Computed values

- rhombohedral GaF3 [R-3c]: r2SCAN lowest hole effective mass in any crystal direction 7.12 m₀, largest principal effective mass of holes 7.50 m₀, abs(Ev↑ − Ev↓) 0.00 eV, energy separation between the highest and second-highest valence bands at the VBM k-point 0.10 eV
- orthorhombic Al11Ga4Li5O10N10 [Pmc21]: a calculation of effective masses (r²SCAN on HSE06's structure, without spin-orbit coupling) lowest hole effective mass in any crystal direction 0.46 m₀, energy separation between the highest and second-highest valence bands at the VBM k-point 0.15 eV
- hexagonal SnCuLa3Se7 [P63]: r²SCAN+rVV10 lowest hole effective mass in any crystal direction 1.01 m₀, largest principal effective mass of holes 4.14 m₀, abs(Ev↑ − Ev↓) 0.00 eV, energy separation between the highest and second-highest valence bands at the VBM k-point 0.15 eV
- ZnBe4Se5 [P21]: r²SCAN+rVV10 lowest hole effective mass in any crystal direction 0.73 m₀, largest principal effective mass of holes 1.23 m₀, abs(Ev↑ − Ev↓) 0.00 eV, energy separation between the highest and second-highest valence bands at the VBM k-point 0.00 eV